Ti₃Rh₂Au in P4/mmm, tetragonal was studied in DFT-PBEsol, where its mean density of states in a window of roughly ±0.4 eV centred on EF equals 1.125 states/eV per atom, its degree of spin polarisation around EF equals 2.55 % and its largest single-site spin moment (m_max) equals 0.355 Bohr magnetons. Within r2SCAN+rVV10, substitutional Re on the Cu site (Re_Cu) in Heusler TiCu₂Al (6.25% Re-doped) is found to have a mean density of states in a window of roughly ±0.4 eV centred on EF of 0.394 states/eV per atom. Within GFN1-xTB (tight binding), substitutional Re on the Ti site (Re_Ti) in TiS in P-6m2, hexagonal (on 1 of 18 sublattice sites) (remark: doubtful: it relaxed to a cell whose proportions differ from the given one's by over 8%) is found to have a mean density of states in a window of roughly ±0.4 eV centred on EF of 2.653 states/eV per atom. The neutral H interstitial (Hᵢ) in ScPdZn₄ in F-43m, cubic (periodic cell with 24 atoms) was studied in DFT-r2SCAN, where its mean density of states in a window of roughly ±0.4 eV centred on EF equals 0.528 states/eV per atom. Within DFT-r2SCAN, CaZn₃Ga in Fmm2, orthorhombic is found to have a mean density of states in a window of roughly ±0.4 eV centred on EF of 0.390 states/eV per atom. Within MS-PBEl, a neutral Nb-on-Hf antisite (site 2 of 2) in Hf3ZrNb2N6 in P-6m2 (48-atom cell) is found to have a mean density of states in a window of roughly ±0.4 eV centred on EF of 0.354 states/eV per atom. Within DFT-PBEsol, a neutral Si vacancy (site 9 of 15) in SnSi15 in P3m1 (64-atom cell) is found to have a mean density of states in a window of roughly ±0.4 eV centred on EF of 0.118 states/eV per atom. Within SCAN, Au₃O₂ in R-3m, rhombohedral is found to have a mean density of states in a window of roughly ±0.4 eV centred on EF of 0.384 states/eV per atom. A neutral vacant N site (Va_N) (site 3 of 3) in Ti₃CrN₄ in Pmmm, orthorhombic (periodic cell with 32 atoms) was studied in DFT-PBEsol, where its mean density of states in a window of roughly ±0.4 eV centred on EF equals 0.456 states/eV per atom, its degree of spin polarisation around EF equals -0.78 % and its largest single-site spin moment (m_max) equals 1.912 Bohr magnetons. Substitutional Co on the Ni site (Co_Ni) in Sc₄IrNiCu₂ in R-3m, rhombohedral (on 1 of 4 sublattice sites) was studied in DFT-r2SCAN, where its mean density of states in a window of roughly ±0.4 eV centred on EF equals 0.630 states/eV per atom. A neutral vacant Ti site (Va_Ti) (site 1 of 2) in ZrTi₄Se₁₀ in P-3m1, trigonal (periodic cell with 45 atoms) was studied in DFT-r2SCAN, where its mean density of states in a window of roughly ±0.4 eV centred on EF equals 0.374 states/eV per atom. Within BEEF-vdW, substitutional Al on the Fe site (Al_Fe) in Nb₂Fe₃Co in P6₃/mmc, hexagonal (on 1 of 18 sublattice sites) is found to have a mean density of states in a window of roughly ±0.4 eV centred on EF of 1.358 states/eV per atom, a degree of spin polarisation around EF of -6.73 %, a cell spin magnetic moment of 32.33 Bohr magnetons and a largest single-site spin moment (m_max) of 1.873 Bohr magnetons. Within DFT-r2SCAN, a neutral vacant Te site (Va_Te) in Sc₂TeSe in P-6m2, hexagonal (periodic cell with 36 atoms) is found to have a mean density of states in a window of roughly ±0.4 eV centred on EF of 0.742 states/eV per atom. Within DFT-r2SCAN, a neutral vacant Ti site (Va_Ti) (site 4 of 5) in Ti₅V₃C₄ in Cm, monoclinic (periodic cell with 36 atoms) is found to have a mean density of states in a window of roughly ±0.4 eV centred on EF of 0.706 states/eV per atom. Within r2SCAN-L, a neutral vacant Y site (Va_Y) in Y₂Ir₄CuP₃ in P-4m2, tetragonal (periodic cell with 40 atoms) is found to have a mean density of states in a window of roughly ±0.4 eV centred on EF of 0.332 states/eV per atom. Within DFT-HSE06, a neutral vacant Al site (Va_Al) (11-fold site) in NbCoAl₅ in P4/mmm, tetragonal (periodic cell with 28 atoms) is found to have a mean density of states in a window of roughly ±0.4 eV centred on EF of 0.323 states/eV per atom. Within DFT-r2SCAN, substitutional Ir on the Si site (Ir_Si) (site 3 of 3) in Fe₁₁Si₅ in Pm-3m, cubic (on 1 of 10 sublattice sites) is found to have a mean density of states in a window of roughly ±0.4 eV centred on EF of 0.648 states/eV per atom, a degree of spin polarisation around EF of -39.32 %, a cell spin magnetic moment of 51.28 Bohr magnetons and a largest single-site spin moment (m_max) of 2.828 Bohr magnetons. Within DFT-PBEsol, SrCd6Zn2Ag2 in Amm2 is found to have a mean density of states in a window of roughly ±0.4 eV centred on EF of 0.383 states/eV per atom, a G_Hill of 17.88 GPa, a VRH-averaged elastic modulus E of 49.04 GPa, a highest zone-center phonon frequency of the computed cell of 162.2 1/cm, a ν_VRH of 0.371 and a polycrystalline longitudinal sound velocity of 3.311 km/s. Within DFT-PBEsol, BaCuGe3 in Fmm2 is found to have a mean density of states in a window of roughly ±0.4 eV centred on EF of 0.246 states/eV per atom, a G_Hill of 43.40 GPa, a VRH-averaged elastic modulus E of 107.9 GPa, a ν_VRH of 0.243, a polycrystalline longitudinal sound velocity of 4.342 km/s and a polycrystalline transverse sound velocity of 2.528 km/s. Within r2SCAN+SOC, Ni6AuIn4Bi in P-6m2 is found to have a mean density of states in a window of roughly ±0.4 eV centred on EF of 0.526 states/eV per atom. Within DFT (LDA), In₄Ga₃Te₆Se in P-1, triclinic is found to have a mean density of states in a window of roughly ±0.4 eV centred on EF of 0.449 states/eV per atom. Within DFT (LDA), Mg4FeCu15In4 in R3m is found to have a mean density of states in a window of roughly ±0.4 eV centred on EF of 0.483 states/eV per atom, a degree of spin polarisation around EF of -13.72 % and a largest single-site spin moment (m_max) of 2.324 Bohr magnetons. Within GFN1-xTB (tight binding), substitutional Ta on the Nb site (Ta_Nb) (site 2 of 3) in Nb₃WS₈ in Cm, monoclinic (on 1 of 9 sublattice sites) is found to have a mean density of states in a window of roughly ±0.4 eV centred on EF of 0.728 states/eV per atom. Substitutional Fe on the Pt site (Fe_Pt) (next to 6 Se) in Sn₂Pt₂S₃Se₅ in P3m1, trigonal (on 1 of 6 sublattice sites) was studied in r2SCAN+rVV10, where its mean density of states in a window of roughly ±0.4 eV centred on EF equals 0.214 states/eV per atom, its degree of spin polarisation around EF equals -25.65 %, its cell spin magnetic moment equals 1.682 Bohr magnetons and its largest single-site spin moment (m_max) equals 1.993 Bohr magnetons.